Calculated properties

HfB12 [Fm-3m, No. 225] / DFT-r2SCAN / plasma energy 6.7 eV / root mean square Fermi speed 1.21 ×10⁶ m/s / coupling weighted logarithmic mean phonon energy 11 meV / coupling weighted root mean square phonon energy 36 meV / lambda times mean square phonon energy 1300 meV² / phonon energy below which half of lambda lies 7.0 meV
HfRh3Zn2 [P-3m1, No. 164] / PBEsol with spin–orbit coupling / plasma energy (a) 4.1 eV / plasma energy (c) 3.4 eV
La2PdCuGe4 [Amm2, No. 38] / DFT-r2SCAN / plasma energy 3.3 eV / root mean square Fermi speed 0.51 ×10⁶ m/s / states of both spins at Fermi level 0.32 per eV per atom / electron phonon coupling lambda 0.47 / transport electron phonon coupling 0.48 / phonon energy below which half of the transport coupling lies 12 meV
Hf4CN3 [Pm-3m, No. 221] / DFT-r2SCAN / plasma energy 7.5 eV / root mean square Fermi speed 0.99 ×10⁶ m/s / states of both spins at Fermi level 0.26 per eV per atom / electron phonon coupling lambda 0.65 / transport electron phonon coupling 0.84 / phonon energy below which half of the transport coupling lies 20 meV
WSi [P4/nmm, No. 129] / PBEsol with spin–orbit coupling / plasma energy (a) 3.1 eV / plasma energy (c) 3.2 eV
SrNi2P2 [I4/mmm, No. 139] / DFT-r2SCAN / plasma energy 4.9 eV / root mean square Fermi speed 0.52 ×10⁶ m/s / states of both spins at Fermi level 0.58 per eV per atom / electron phonon coupling lambda 0.60 / transport electron phonon coupling 0.67 / phonon energy below which half of the transport coupling lies 14 meV
Y2ZrN3 [P-3m1, No. 164] / DFT-r2SCAN / plasma energy 4.7 eV / root mean square Fermi speed 0.79 ×10⁶ m/s / states of both spins at Fermi level 0.18 per eV per atom / electron phonon coupling lambda 0.42 / transport electron phonon coupling 0.51 / phonon energy below which half of the transport coupling lies 49 meV
Sr5Rh14B10 [Fmmm] / DFT-PBEsol / plasma energy 2.4 eV / root mean square Fermi speed 0.40 ×10⁶ m/s / coupling weighted logarithmic mean phonon energy 28 meV / coupling weighted root mean square phonon energy 40 meV / lambda times mean square phonon energy 260 meV² / phonon energy below which half of lambda lies 23 meV
CaIrSn2 [Cmcm, No. 63] / PBEsol with spin–orbit coupling / plasma energy (a) 4.4 eV / plasma energy (b) 3.1 eV / plasma energy (c) 3.3 eV
Ti2NbSi2 [P4/mbm, No. 127] / DFT-r2SCAN / plasma energy 3.5 eV / root mean square Fermi speed 0.40 ×10⁶ m/s / states of both spins at Fermi level 0.46 per eV per atom / electron phonon coupling lambda 0.24 / transport electron phonon coupling 0.24 / phonon energy below which half of the transport coupling lies 27 meV
purple plague (AuAl2) / DFT-r2SCAN / plasma energy 7.7 eV / root mean square Fermi speed 1.19 ×10⁶ m/s / coupling weighted logarithmic mean phonon energy 19 meV / coupling weighted root mean square phonon energy 27 meV / lambda times mean square phonon energy 260 meV² / phonon energy below which half of lambda lies 30 meV
CoAl6Ge2 [P-62m, No. 189] / DFT-r2SCAN / plasma energy 5.0 eV / root mean square Fermi speed 0.93 ×10⁶ m/s / coupling weighted logarithmic mean phonon energy 17 meV / coupling weighted root mean square phonon energy 23 meV / lambda times mean square phonon energy 170 meV² / phonon energy below which half of lambda lies 17 meV
Mg5In2 [Ibam, No. 72] / DFT-r2SCAN / plasma energy 5.3 eV / root mean square Fermi speed 0.85 ×10⁶ m/s / states of both spins at Fermi level 0.34 per eV per atom / electron phonon coupling lambda 0.38 / transport electron phonon coupling 0.37 / phonon energy below which half of the transport coupling lies 11 meV
Ta4WMo [P4/mmm, No. 123] / PBEsol with spin–orbit coupling / plasma energy 6.7 eV / root mean square Fermi speed 0.55 ×10⁶ m/s / states of both spins at Fermi level 0.97 per eV per atom / electron phonon coupling lambda 0.54 / transport electron phonon coupling 0.48 / phonon energy below which half of the transport coupling lies 17 meV
Ag3O [P-31m, No. 162] / DFT-r2SCAN / plasma energy 1.8 eV / root mean square Fermi speed 0.35 ×10⁶ m/s / coupling weighted logarithmic mean phonon energy 16 meV / coupling weighted root mean square phonon energy 25 meV / lambda times mean square phonon energy 88 meV² / phonon energy below which half of lambda lies 14 meV
ScOsGe [P-62m] / DFT-r2SCAN / plasma energy (a) 0.90 eV / plasma energy (c) 4.2 eV
NdCo2In [Pmma, No. 51] / DFT-PBEsol / plasma energy (carriers by spin, majority) 2.5 eV / states at Fermi level (carriers by spin, majority) 0.23 per eV per atom / electron phonon coupling lambda (carriers by spin, majority) 0.30 / transport electron phonon coupling (carriers by spin, majority) 0.29 / plasma energy (carriers by spin, minority) 2.0 eV / states at Fermi level (carriers by spin, minority) 1.19 per eV per atom
ScTiCu4In2 [P4/mmm, No. 123] / DFT-r2SCAN / plasma energy (a) 4.0 eV / plasma energy (c) 4.2 eV
In3S4 [Fd-3m, No. 227] / DFT-r2SCAN / plasma energy 3.5 eV / root mean square Fermi speed 0.60 ×10⁶ m/s / states of both spins at Fermi level 0.32 per eV per atom / electron phonon coupling lambda 1.47 / transport electron phonon coupling 1.61 / phonon energy below which half of the transport coupling lies 7.7 meV
brownmillerite-type Ca2MnAlO5 / DFT-PBEsol / plasma energy (carriers by spin, majority) 1.8 eV / states at Fermi level (carriers by spin, majority) 0.082 per eV per atom / electron phonon coupling lambda (carriers by spin, majority) 1.31 / transport electron phonon coupling (carriers by spin, majority) 1.07
Heusler ScPd2Al [Fm-3m] / DFT-r2SCAN / plasma energy 5.9 eV / root mean square Fermi speed 0.68 ×10⁶ m/s / coupling weighted logarithmic mean phonon energy 9.7 meV / coupling weighted root mean square phonon energy 14 meV / lambda times mean square phonon energy 100 meV² / phonon energy below which half of lambda lies 9.8 meV
CaCu5-type SrPt5 / DFT-r2SCAN / plasma energy (a) 4.5 eV / plasma energy (c) 5.5 eV
Y4PtGa12 [Im-3m, No. 229] / PBEsol with spin–orbit coupling / plasma energy 3.2 eV / root mean square Fermi speed 0.57 ×10⁶ m/s / coupling weighted logarithmic mean phonon energy 14 meV / coupling weighted root mean square phonon energy 17 meV / lambda times mean square phonon energy 81 meV² / phonon energy below which half of lambda lies 15 meV
Ba2MnReO6 [Fm-3m] / DFT-PBEsol / plasma energy (carriers by spin, majority) 2.0 eV / states at Fermi level (carriers by spin, majority) 0.19 per eV per atom / electron phonon coupling lambda (carriers by spin, majority) 1.99 / transport electron phonon coupling (carriers by spin, majority) 2.40 / plasma energy (carriers by spin, minority) 2.2 eV / states at Fermi level (carriers by spin, minority) 0.27 per eV per atom
Lu3SnC [Pm-3m, No. 221] / PBEsol with spin–orbit coupling / plasma energy 3.3 eV / root mean square Fermi speed 0.47 ×10⁶ m/s / coupling weighted logarithmic mean phonon energy 15 meV / coupling weighted root mean square phonon energy 26 meV / lambda times mean square phonon energy 160 meV² / phonon energy below which half of lambda lies 13 meV
LaRhBN [P4/nmm, No. 129] / DFT-r2SCAN / plasma energy 3.9 eV / root mean square Fermi speed 0.64 ×10⁶ m/s / states of both spins at Fermi level 0.20 per eV per atom / electron phonon coupling lambda 0.29 / transport electron phonon coupling 0.28 / phonon energy below which half of the transport coupling lies 27 meV
MgNb3S6 [P6322] / DFT-r2SCAN / plasma energy 2.4 eV / root mean square Fermi speed 0.36 ×10⁶ m/s / coupling weighted logarithmic mean phonon energy 22 meV / coupling weighted root mean square phonon energy 26 meV / lambda times mean square phonon energy 300 meV² / phonon energy below which half of lambda lies 19 meV
MnPd6Sb [P4/mmm, No. 123] / DFT-PBEsol / plasma energy (carriers by spin, each) 2.3 eV / states at Fermi level (carriers by spin, each) 0.30 per eV per atom / electron phonon coupling lambda (carriers by spin, each) 0.27 / transport electron phonon coupling (carriers by spin, each) 0.27
Nb5Ge [Cmmm, No. 65] / DFT-r2SCAN / plasma energy 3.7 eV / root mean square Fermi speed 0.37 ×10⁶ m/s / coupling weighted logarithmic mean phonon energy 16 meV / coupling weighted root mean square phonon energy 19 meV / lambda times mean square phonon energy 200 meV² / phonon energy below which half of lambda lies 18 meV
ErIr3B2 [P6/mmm, No. 191] / DFT-r2SCAN / plasma energy (a) 3.3 eV / plasma energy (c) 6.0 eV
LaPdCuGe2 [I-4m2, No. 119] / DFT-r2SCAN / plasma energy (a) 4.8 eV / plasma energy (c) 6.4 eV
Ho2Mo2C3 [C2/m, No. 12] / DFT-r2SCAN / plasma energy 2.6 eV / root mean square Fermi speed 0.30 ×10⁶ m/s / coupling weighted logarithmic mean phonon energy 28 meV / coupling weighted root mean square phonon energy 44 meV / lambda times mean square phonon energy 890 meV² / phonon energy below which half of lambda lies 25 meV